Relaxed structures from a DFT study of F on C's site at the Si core of the Lomer edge dislocation in SiC (F-43m)

They can include metastable forms and reference structures, such as a clean host or a free molecule. Learned potentials proposed many of the starting structures, and made any amorphous part.

The defect in the dipole's cell (C279FSi280, net moment 1 μB), relaxed in r2SCAN:
560
Lattice="15.3561 -15.482 -1.5404 15.3562 15.482 1.5401 0 0 12.3218" pbc="T T T"
Si 15.302 -13.822 -0.001
C 13.907 -12.652 -0.001
C 16.955 -12.725 -0.002
Si 15.74 -9.395 0
Si 18.816 -9.435 0.002
Si 12.732 -9.317 0
Si 9.726 -9.204 0
C 14.271 -8.262 0
C 17.306 -8.301 0.001
C 20.418 -8.337 0.004
C 8.186 -8.191 0
C 11.267 -8.204 0
Si 6.648 -5.157 0
Si 9.726 -5.159 0
Si 12.739 -5.075 0.001
Si 15.74 -4.995 0.002
Si 18.822 -4.947 0.003
Si 21.967 -4.878 0.002
Si 25.12 -4.879 0.001
C 8.188 -4.173 0
C 5.178 -4.053 0
C 11.201 -4.061 0.001
C 14.178 -3.919 0.004
C 17.222 -3.864 0.002
C 20.343 -3.791 0.001
C 26.745 -3.791 0.001
C 23.544 -3.692 0.001
Si 7.035 -1.021 -0.002
Si 9.366 -1.044 0.002
Si 4.13 -0.706 0.013
Si 12.279 -0.738 0.025
Si 1.102 -0.589 0.001
Si 15.285 -0.598 0.001
Si 18.371 -0.52 0
Si 28.72 -0.518 0
Si 21.556 -0.365 0
Si 25.533 -0.364 0
C 10.637 0.272 0.036
C 8.165 2.431 1.402
C 15.061 -14.907 1.54
Si 14.069 -11.564 1.54
Si 17.117 -11.632 1.539
C 18.754 -10.56 1.538
C 15.659 -10.489 1.54
C 12.674 -10.373 1.54
Si 8.186 -7.179 1.54
Si 11.27 -7.185 1.54
Si 14.286 -7.196 1.541
Si 17.324 -7.193 1.542
Si 20.43 -7.199 1.544
Si 23.542 -7.209 1.54
C 6.639 -6.172 1.541
C 9.733 -6.173 1.541
C 12.778 -6.119 1.541
C 15.79 -6.086 1.542
C 18.866 -6.073 1.543
C 21.988 -6.036 1.541
Si 8.187 -3.171 1.541
Si 5.249 -3.011 1.54
Si 11.132 -3.025 1.544
Si 14.063 -2.842 1.549
Si 17.107 -2.763 1.542
Si 20.262 -2.667 1.541
Si 26.827 -2.667 1.541
Si 23.545 -2.537 1.541
C 9.61 -2.054 1.542
C 6.773 -2.041 1.536
C 15.481 -1.681 1.543
C 18.569 -1.615 1.541
C 28.52 -1.613 1.541
C 21.776 -1.481 1.54
C 25.313 -1.48 1.54
Si 6.212 1.439 1.505
Si 10.191 1.413 1.507
Si 3.029 1.594 1.536
Si 13.352 1.585 1.535
Si 16.43 1.657 1.539
Si 19.445 1.757 1.54
Si 27.642 1.758 1.54
Si 22.255 2.086 1.54
Si 24.831 2.087 1.54
C 4.761 2.66 1.53
C 11.616 2.651 1.531
C 14.775 2.754 1.538
C 17.822 2.829 1.54
C 20.703 3.05 1.54
C 26.383 3.05 1.54
C 23.543 3.323 1.54
Si 6.6 5.965 1.542
Si 9.76 5.954 1.538
Si 12.905 6.04 1.539
Si 15.986 6.086 1.54
Si 18.995 6.165 1.54
Si 22.001 6.278 1.54
C 8.183 7.112 1.538
C 11.303 7.137 1.542
C 14.418 7.176 1.54
C 17.455 7.22 1.54
C 20.46 7.278 1.54
Si 18.995 10.414 1.54
Si 12.909 10.535 1.542
Si 15.994 10.491 1.542
C 14.511 11.621 1.542
C 17.559 11.571 1.542
C 3.908 -1.774 1.551
C 12.48 -1.793 1.559
Si 8.182 3.583 3.03
Si 15.309 -13.821 3.08
C 13.912 -12.652 3.08
C 16.964 -12.725 3.08
Si 15.745 -9.398 3.08
Si 18.825 -9.444 3.08
Si 12.734 -9.318 3.08
Si 9.726 -9.205 3.08
C 20.43 -8.355 3.08
C 14.275 -8.265 3.08
C 17.313 -8.307 3.08
C 8.186 -8.193 3.08
C 11.268 -8.206 3.08
Si 6.648 -5.157 3.081
Si 9.723 -5.16 3.081
Si 12.737 -5.075 3.082
Si 15.738 -4.996 3.083
Si 18.822 -4.947 3.081
Si 21.968 -4.88 3.08
Si 25.12 -4.881 3.08
C 8.186 -4.172 3.082
C 5.178 -4.054 3.081
C 11.199 -4.063 3.083
C 14.175 -3.919 3.086
C 17.219 -3.863 3.081
C 20.342 -3.791 3.081
C 26.745 -3.792 3.081
C 23.544 -3.693 3.08
Si 7.038 -1.03 3.077
Si 9.339 -1.039 3.077
Si 4.172 -0.676 3.078
Si 12.21 -0.688 3.08
Si 1.119 -0.584 3.08
Si 15.26 -0.589 3.08
Si 18.361 -0.518 3.08
Si 28.727 -0.516 3.08
Si 21.553 -0.365 3.08
Si 25.535 -0.364 3.08
C 5.898 0.388 3.071
C 10.483 0.376 3.074
C 2.792 0.515 3.079
C 13.585 0.509 3.079
C 16.671 0.573 3.08
C 19.765 0.672 3.08
C 27.322 0.673 3.08
C 22.725 1.069 3.08
C 24.361 1.07 3.08
Si 4.9 3.761 3.076
Si 11.47 3.756 3.076
Si 14.612 3.848 3.08
Si 17.66 3.918 3.08
Si 20.609 4.101 3.08
Si 26.475 4.101 3.08
Si 23.542 4.289 3.08
C 6.59 4.785 3.07
C 9.779 4.778 3.069
C 12.972 4.917 3.078
C 16.069 4.992 3.08
C 19.054 5.109 3.08
C 22.013 5.271 3.08
C 25.072 5.272 3.08
Si 11.297 8.279 3.082
Si 14.404 8.288 3.081
Si 17.444 8.288 3.081
Si 20.458 8.299 3.081
C 9.742 9.445 3.081
C 12.863 9.407 3.083
C 15.94 9.398 3.082
C 18.953 9.367 3.081
Si 14.628 12.722 3.082
Si 17.677 12.652 3.086
C 16.255 13.807 3.082
C 15.061 -14.907 4.62
Si 14.069 -11.564 4.621
Si 17.117 -11.632 4.621
C 18.754 -10.56 4.622
C 15.659 -10.489 4.62
C 12.674 -10.373 4.62
Si 8.185 -7.181 4.62
Si 11.269 -7.186 4.62
Si 14.286 -7.198 4.62
Si 17.325 -7.194 4.619
Si 20.43 -7.199 4.617
Si 23.542 -7.209 4.62
C 6.639 -6.173 4.62
C 9.732 -6.175 4.62
C 12.777 -6.121 4.62
C 15.791 -6.088 4.619
C 18.865 -6.073 4.618
C 21.988 -6.036 4.619
Si 8.186 -3.167 4.62
Si 5.251 -3.01 4.621
Si 11.125 -3.018 4.62
Si 14.048 -2.829 4.62
Si 17.101 -2.761 4.62
Si 20.26 -2.667 4.62
Si 26.829 -2.667 4.62
Si 23.544 -2.537 4.62
C 6.77 -2.038 4.621
C 9.607 -2.045 4.62
C 3.926 -1.755 4.621
C 12.451 -1.764 4.62
C 15.47 -1.675 4.62
C 18.563 -1.613 4.62
C 28.524 -1.612 4.62
C 21.774 -1.48 4.62
C 25.314 -1.48 4.62
Si 6.232 1.438 4.621
Si 10.14 1.433 4.62
Si 3.043 1.598 4.621
Si 13.331 1.593 4.62
Si 16.422 1.659 4.62
Si 19.441 1.758 4.62
Si 27.645 1.759 4.62
Si 22.255 2.086 4.62
Si 24.831 2.087 4.62
C 8.185 2.408 4.62
C 4.775 2.658 4.621
C 11.597 2.652 4.62
C 14.765 2.754 4.62
C 17.817 2.829 4.62
C 20.701 3.049 4.62
C 26.384 3.05 4.62
C 23.543 3.323 4.62
Si 6.621 5.94 4.621
Si 9.749 5.936 4.62
Si 12.902 6.035 4.62
Si 15.984 6.085 4.62
Si 18.994 6.164 4.62
Si 22.001 6.277 4.62
C 8.186 7.105 4.62
C 11.297 7.123 4.621
C 14.416 7.174 4.62
C 17.454 7.218 4.62
C 20.46 7.277 4.62
Si 18.995 10.413 4.621
Si 12.909 10.534 4.621
Si 15.994 10.49 4.623
C 14.512 11.621 4.621
C 17.559 11.571 4.625
Si 15.302 -13.822 6.162
C 13.907 -12.652 6.161
C 16.955 -12.725 6.162
Si 15.74 -9.395 6.16
Si 18.816 -9.436 6.159
Si 12.732 -9.318 6.16
Si 9.725 -9.205 6.16
C 14.271 -8.264 6.16
C 17.306 -8.302 6.159
C 20.418 -8.338 6.156
C 8.185 -8.192 6.161
C 11.266 -8.205 6.16
Si 6.648 -5.157 6.16
Si 9.723 -5.16 6.159
Si 12.737 -5.076 6.158
Si 15.737 -4.996 6.156
Si 18.821 -4.947 6.157
Si 21.966 -4.878 6.159
Si 25.12 -4.879 6.159
C 8.186 -4.172 6.159
C 5.178 -4.054 6.16
C 11.199 -4.063 6.157
C 14.174 -3.919 6.154
C 17.219 -3.863 6.158
C 20.341 -3.791 6.159
C 26.746 -3.791 6.159
C 23.544 -3.692 6.159
Si 7.038 -1.03 6.166
Si 9.339 -1.039 6.162
Si 4.172 -0.676 6.163
Si 12.21 -0.688 6.16
Si 1.118 -0.584 6.161
Si 15.26 -0.59 6.161
Si 18.361 -0.518 6.16
Si 28.727 -0.516 6.16
Si 21.553 -0.365 6.16
Si 25.535 -0.364 6.16
C 5.898 0.388 6.171
C 10.483 0.376 6.165
C 2.792 0.515 6.162
C 13.585 0.508 6.161
C 16.671 0.573 6.16
C 19.765 0.672 6.16
C 27.322 0.673 6.16
C 22.725 1.069 6.16
C 24.361 1.069 6.16
Si 8.182 3.583 6.21
Si 4.9 3.76 6.165
Si 11.47 3.756 6.164
Si 14.612 3.848 6.161
Si 17.66 3.918 6.161
Si 20.609 4.101 6.161
Si 26.475 4.101 6.16
Si 23.542 4.289 6.161
C 6.59 4.785 6.171
C 9.779 4.778 6.172
C 12.972 4.917 6.163
C 16.069 4.992 6.161
C 19.054 5.109 6.161
C 22.013 5.271 6.161
C 25.071 5.272 6.16
Si 11.297 8.279 6.159
Si 14.404 8.287 6.16
Si 17.443 8.287 6.16
Si 20.458 8.298 6.161
C 9.741 9.445 6.16
C 12.863 9.406 6.159
C 15.939 9.396 6.16
C 18.953 9.366 6.161
Si 14.632 12.723 6.16
Si 17.686 12.66 6.161
C 16.263 13.812 6.161
C 15.045 -14.911 7.7
Si 14.06 -11.563 7.701
Si 17.098 -11.63 7.702
C 15.647 -10.485 7.7
C 18.731 -10.547 7.701
C 12.668 -10.371 7.701
Si 8.185 -7.179 7.701
Si 11.269 -7.184 7.7
Si 14.284 -7.196 7.7
Si 17.32 -7.191 7.698
Si 20.423 -7.188 7.696
Si 23.541 -7.2 7.7
C 6.639 -6.172 7.701
C 9.732 -6.173 7.7
C 12.776 -6.119 7.699
C 15.787 -6.084 7.698
C 18.86 -6.068 7.697
C 21.985 -6.031 7.699
Si 8.187 -3.171 7.7
Si 5.249 -3.011 7.702
Si 11.133 -3.025 7.696
Si 14.063 -2.843 7.691
Si 17.107 -2.764 7.699
Si 20.262 -2.668 7.7
Si 26.827 -2.667 7.7
Si 23.544 -2.537 7.7
C 9.611 -2.055 7.697
C 6.773 -2.04 7.707
C 3.908 -1.774 7.691
C 12.48 -1.793 7.681
C 15.482 -1.682 7.698
C 18.569 -1.615 7.7
C 28.52 -1.613 7.7
C 21.775 -1.481 7.7
C 25.312 -1.48 7.7
Si 6.212 1.439 7.737
Si 10.191 1.413 7.733
Si 3.029 1.594 7.706
Si 13.352 1.585 7.705
Si 16.43 1.657 7.702
Si 19.445 1.757 7.701
Si 27.642 1.758 7.701
Si 22.255 2.086 7.701
Si 24.831 2.086 7.701
C 4.761 2.66 7.711
C 11.616 2.651 7.709
C 14.775 2.754 7.702
C 17.822 2.829 7.701
C 20.703 3.05 7.701
C 26.382 3.05 7.701
C 23.543 3.323 7.701
Si 6.6 5.965 7.699
Si 9.76 5.954 7.703
Si 12.904 6.039 7.702
Si 15.986 6.086 7.701
Si 18.995 6.165 7.701
Si 22.001 6.277 7.701
C 8.183 7.112 7.703
C 11.303 7.136 7.699
C 14.418 7.176 7.701
C 17.456 7.219 7.701
C 20.46 7.277 7.701
Si 18.995 10.413 7.7
Si 12.91 10.535 7.699
Si 15.995 10.491 7.698
C 14.513 11.621 7.699
C 17.559 11.571 7.697
C 8.165 2.431 7.839
Si 15.279 -13.823 9.241
C 13.891 -12.652 9.241
C 16.908 -12.725 9.241
Si 15.736 -9.394 9.241
Si 18.808 -9.43 9.241
Si 12.73 -9.317 9.241
Si 9.725 -9.204 9.241
C 14.269 -8.261 9.241
C 17.3 -8.297 9.241
C 20.403 -8.32 9.241
C 8.185 -8.191 9.241
C 11.265 -8.204 9.241
Si 6.648 -5.157 9.241
Si 9.726 -5.159 9.241
Si 12.739 -5.075 9.24
Si 15.739 -4.995 9.239
Si 18.822 -4.946 9.24
Si 21.966 -4.877 9.241
Si 25.12 -4.877 9.241
C 8.188 -4.173 9.241
C 5.178 -4.053 9.242
C 11.201 -4.061 9.239
C 14.177 -3.919 9.237
C 17.221 -3.864 9.24
C 20.342 -3.791 9.241
C 26.745 -3.791 9.241
C 23.544 -3.692 9.241
Si 7.035 -1.021 9.245
Si 9.366 -1.044 9.237
Si 4.13 -0.706 9.229
Si 12.279 -0.739 9.215
Si 1.102 -0.589 9.24
Si 15.286 -0.598 9.239
Si 18.371 -0.52 9.241
Si 28.72 -0.518 9.24
Si 21.556 -0.365 9.241
Si 25.533 -0.364 9.241
C 5.801 0.324 9.222
C 10.637 0.272 9.203
C 2.761 0.503 9.241
C 13.63 0.489 9.238
C 16.691 0.568 9.24
C 19.773 0.671 9.241
C 27.315 0.672 9.241
C 22.726 1.069 9.241
C 24.36 1.07 9.241
Si 4.861 3.772 9.246
Si 11.483 3.756 9.244
Si 14.621 3.848 9.241
Si 17.665 3.918 9.241
Si 20.611 4.102 9.241
Si 26.472 4.102 9.241
Si 23.542 4.289 9.241
C 6.532 4.847 9.249
C 12.979 4.92 9.245
C 16.074 4.994 9.241
C 19.057 5.11 9.241
C 22.013 5.272 9.241
C 25.07 5.273 9.241
Si 11.301 8.289 9.238
Si 14.407 8.29 9.24
Si 17.445 8.289 9.241
Si 20.459 8.299 9.241
C 12.866 9.412 9.239
C 15.942 9.399 9.24
C 18.953 9.367 9.241
C 9.743 9.45 9.24
Si 14.628 12.722 9.24
Si 17.677 12.651 9.235
C 16.255 13.807 9.239
C 9.807 4.824 9.252
Si 8.142 3.748 9.4
C 15.045 -14.91 10.782
Si 14.06 -11.563 10.781
Si 17.098 -11.63 10.78
C 15.647 -10.485 10.782
C 18.731 -10.547 10.781
C 12.668 -10.371 10.781
Si 8.186 -7.179 10.782
Si 11.27 -7.184 10.781
Si 14.285 -7.195 10.782
Si 17.321 -7.19 10.783
Si 20.423 -7.188 10.786
Si 23.541 -7.2 10.782
C 6.64 -6.172 10.782
C 9.733 -6.173 10.781
C 12.777 -6.118 10.781
C 15.788 -6.084 10.782
C 18.861 -6.067 10.784
C 21.985 -6.031 10.783
Si 8.189 -3.171 10.781
Si 5.25 -3.009 10.782
Si 11.137 -3.022 10.781
Si 14.068 -2.843 10.781
Si 17.111 -2.766 10.782
Si 20.263 -2.668 10.782
Si 26.827 -2.667 10.782
Si 23.545 -2.537 10.782
C 9.612 -2.052 10.781
C 6.778 -2.038 10.782
C 3.908 -1.772 10.782
C 12.486 -1.791 10.781
C 15.489 -1.684 10.781
C 18.573 -1.616 10.781
C 28.518 -1.614 10.781
C 21.777 -1.481 10.781
C 25.312 -1.481 10.781
Si 10.522 1.209 10.781
Si 5.916 1.345 10.782
Si 2.965 1.593 10.782
F 8.945 1.567 10.78
Si 13.413 1.569 10.781
Si 16.448 1.654 10.781
Si 19.45 1.756 10.781
Si 27.634 1.758 10.781
Si 22.256 2.086 10.781
Si 24.828 2.087 10.781
C 11.68 2.629 10.781
C 4.622 2.667 10.782
C 14.805 2.754 10.781
C 17.832 2.83 10.781
C 20.705 3.05 10.781
C 26.377 3.051 10.781
C 23.542 3.324 10.781
Si 6.576 6 10.781
Si 9.778 5.986 10.781
Si 12.91 6.045 10.781
Si 15.988 6.087 10.781
Si 18.996 6.165 10.781
Si 22.002 6.278 10.781
C 8.182 7.124 10.781
C 11.314 7.152 10.781
C 14.422 7.179 10.781
C 17.457 7.22 10.781
C 20.461 7.278 10.781
Si 18.995 10.414 10.782
Si 12.909 10.536 10.781
Si 15.995 10.491 10.781
C 14.511 11.621 10.781
C 17.559 11.571 10.78
Si 8.142 3.748 12.163
C 5.8 0.324 12.342
C 2.761 0.503 12.322
C 13.63 0.489 12.325
C 16.691 0.568 12.322
C 19.773 0.671 12.322
C 27.315 0.672 12.322
C 22.726 1.069 12.322
C 24.36 1.07 12.322
Si 4.861 3.772 12.317
Si 11.483 3.756 12.319
Si 14.621 3.849 12.321
Si 17.665 3.918 12.322
Si 20.611 4.102 12.322
Si 26.472 4.102 12.321
Si 23.542 4.289 12.321
C 6.532 4.847 12.314
C 9.807 4.824 12.31
C 12.979 4.921 12.318
C 16.074 4.994 12.322
C 19.057 5.111 12.322
C 22.013 5.272 12.322
C 25.07 5.273 12.322
Si 11.301 8.289 12.325
Si 14.406 8.29 12.322
Si 17.444 8.289 12.322
Si 20.458 8.299 12.322
C 12.866 9.412 12.324
C 15.942 9.399 12.322
C 18.953 9.367 12.322
C 9.742 9.45 12.323
Si 14.626 12.721 12.322
Si 17.676 12.652 12.322
C 16.252 13.805 12.322
